At the r2SCAN with spin–orbit coupling level, Ac2SeF4 (R-3m) shows a spin splitting of the valence band of 0.00 meV, a spin-splitting parameter α of the valence band of 0.00 eV Å, a spin-orbit-induced spin splitting in the conduction band of 0.00 meV and a spin-splitting coefficient αCB of 0.00 eV Å.

At the r2SCAN level, Ba3Al (Cmcm) shows a modulus of rigidity of 6.6 GPa, a tensile modulus of 16.6 GPa, a Poisson ratio (ν) of 0.26, a mass density of 3.56 g/cm³, a bulk modulus of elasticity of 11.3 GPa and a universal anisotropy index A^U of 0.68.